Computed values

Within r2SCAN, an electron trapped by its own lattice distortion in Nb2MoO8 (space group #1) is found to have a trapping energy of 0.34 eV, a level below conduction band of 1.11 eV, a distortion energy of 0.77 eV and a hopping barrier of 0.04 eV.

Within r2SCAN, a TaO2(302) slab (space group #61) (top layer Ta0.25O0.5 (out of TaO2), then Ta0.75O1.5 (out of TaO2) and TaO2) is found to have a work function of 3.80 eV.

An Al substitutional on Mg in Mg2Si2AsP3 (space group #5) (growth conditions giving the lowest defect formation energy) was studied in r2SCAN with HSE06 band edges, where its formation energy with Fermi level at valence band top (charge +1) equals -0.74 eV and its formation energy with Fermi level at valence band top (charge 0) equals 1.15 eV.

Within HSE06, interstitial Na in Na2HgO2 (space group I4/mmm) (remark: further charges may be stable) is found to have a transition level above valence band (+1/0) of 2.73 eV and a transition level below conduction band (+1/0) of 0.23 eV.

Within r2SCAN, the random-alloy phase of Nb0.5Cr0.5Si2 (space group #180) is found to have a formation energy of -0.32 eV/atom.

The (10-10) surface of Cs3W2Cl9 (space group P63/mmc) (ending in half a plane of CsCl over 2 Cl, CsW, Cl, 2 Cl, Cl, CsW, 2 Cl, CsCl and 2 Cl, from the bulk band edges) was studied in r2SCAN+U+rVV10, where its ionization energy equals 5.58 eV.

Within HSE06, an Al substitutional on Ga adjacent to an O vacancy defect in monoclinic Ga2O3 (remark: Al_Ga–v_O(+2) has rearranged away from the named sites; shallow levels aren't counted) is found to have a highest stable charge of 2 e.

an YbAg2(101) slab (space group #139) (top layer Yb, then Ag) was studied in r2SCAN, where its work function equals 2.83 eV.

a Ba3Al10GeO20(100) slab (space group #12) (top layer 2 O, then Ba) was studied in r2SCAN, where its surface energy equals 1.56 J/m2.

As migration by the interstitial mechanism in SiC (4H, charge +3) was studied in CCSD(T) embedded in RPA+ (remark: The region's orbitals weren't clearly set apart from the rest in both structures, so the two regions may not be alike; this method missed its lab check), where its migration barrier (within the (0 0 1) plane) equals 2.07 eV.

a Zn2OSe(102) slab (space group #122) (top layer Zn, then Zn2O2Se2) was studied in r2SCAN, where its tensile surface stress averaged over directions equals 0.0 N/m.

Within r2SCAN with HSE06 band edges, an O substitutional on N in ScAl7N8 (space group #8) (Wyckoff site 2a, (x, y, z) = (0.76, 0, 0.65), atomic chemical potentials minimizing the defect formation energy) (remark: further charges may be stable) is found to have a formation energy with Fermi level in mid gap of -0.05 eV.

Within r2SCAN with HSE06 band edges, Rb on the Dy site in RbDyO2 (space group #166) (remark: further charges may be stable; 4f levels left out) is found to have a transition level above valence band (-1/-2) of 1.66 eV and a transition level below conduction band (-1/-2) of 3.41 eV.

Within r2SCAN, an Al substitutional on Ga adjacent to a N substitutional on O in InGaZnO4 (space group #10) (ordered arrangement of the alloy atoms) (remark: Al_Ga–N_O(+4) has rearranged away from the named sites; Al_Ga–N_O(+4) may not be converged) is found to have a metastable transition level above valence band (+4/+3) of 0.25 eV.

Within r2SCAN with HSE06 band edges, a La substitutional on Sr in Sr2(NO3)(OH)3 (space group #189) (atomic chemical potentials pinned by the products of host decomposition) (remark: further charges may be stable) is found to have a formation energy with Fermi level in mid gap of 0.33 eV.

Within r2SCAN, the (0001) surface of La9In3C2 (space group P-3m1) (ending in La3In over C) is found to have a work function of 3.21 eV.

Within r2SCAN, the (100) surface of BeCdGe2P4 (space group I-4) (ending in half a plane of P over P, from the bulk band edges) is found to have an electron affinity of 4.05 eV.

Within r2SCAN+rVV10, the random-alloy phase of AgIn0.75Ga0.25Te2 (space group #122) is found to have a mixing energy of 2.3 meV/atom, an interaction parameter of 0.048 eV per shared site, a density of 5.94 g/cm³ and a volume above Vegard's law of 0.0 %.

Within r2SCAN, an Y3Mg3IrPdCu(10-10) slab (space group #174) (top layer half a layer of Mg, then MgCu) is found to have a work function of 3.33 eV.

The H interstitial in Mg2ZnP2 (space group #156) was studied in DD-RSH-CAM, where its transition level above valence band (+1/-1) equals 1.14 eV and its transition level below conduction band (+1/-1) equals 0.63 eV.

an In2GeTe(101) slab (space group #122) (top layer half a layer of In, then Te) was studied in r2SCAN+rVV10, where its tensile surface stress averaged over directions equals 0.3 N/m.

Within r2SCAN, a SrGe2O5(011) slab (space group #15) (top layer O, then O, O and SrO) is found to have a filled surface states above valence top of 0.25 eV and a tensile surface stress averaged over directions of 0.0 N/m.

an Ag2CuAsS4(110) slab (space group #82) (top layer S, then AgCu) was studied in r2SCAN, where its work function equals 5.96 eV.

a FePt2Zn(100) slab (space group #123) (top layer half a layer of FeZn, then 2 Pt) was studied in r2SCAN, where its work function equals 4.38 eV.

Within r2SCAN+rVV10 with HSE06 band edges, a native Cl interstitial in Au(SeO3)Cl (space group #2) is found to have a unpaired electrons (charge +1) of 0.00, a unpaired electrons (charge 0) of 1 and a unpaired electrons (charge -1) of 0.00.

A K vacancy defect in K2Ca6Si4O15 (space group #13) was studied in r2SCAN with HSE06 band edges (remark: further charges may be stable), where its unpaired electrons (charge 0) equals 1 and its unpaired electrons (charge -1) equals 0.00.

Within r2SCAN with HSE06 band edges, Ti on Nb's site in ScNbO4 (space group Pnc2) is found to have a transition level above valence band (+2/+1) of 0.75 eV, a transition level below conduction band (+2/+1) of 4.17 eV, a transition level above valence band (+1/0) of 0.89 eV and a transition level below conduction band (+1/0) of 4.03 eV.

A Sc substitutional on Hf adjacent to a Si substitutional on Hf in o-HfO2 (space group #29) was studied in HSE06, where its binding energy (positive if they attract) (Fermi level at mid-gap) equals 0.16 eV, its binding energy (positive if they attract) (Fermi level at the conduction band's bottom) equals -0.10 eV and its binding energy (positive if they attract) (between neutral defects) equals 0.64 eV.

a Mg2CdZn2Te5(001) slab (space group #119) (top layer half a layer of Cd, then Te) was studied in r2SCAN+rVV10, where its theoretical gap at face equals 1.91 eV.

Within r2SCAN+U, a neutral O vacancy defect in LaVO3 (space group #14) (Wyckoff 4e, x = 0.18, y = 0.22, z = 0.46, oxygen-rich growth conditions) is found to have a formation energy of 6.19 eV.

Within r2SCAN+rVV10, a CaSb2O4(60-1) slab (space group #12) (top layer half a layer of Sb, then O, O, O, half a layer of Sb, Ca, half a layer of Sb, O, O, O, O, O, half a layer of Sb and Ca) is found to have a tensile surface stress averaged over directions of 0.2 N/m.

Within r2SCAN+rVV10, a neutral O vacancy defect in ilmenite TiSnO3 (O-rich chemical potentials) is found to have a unrelaxed formation energy of 5.59 eV and a change of net moment of 0.0 μB.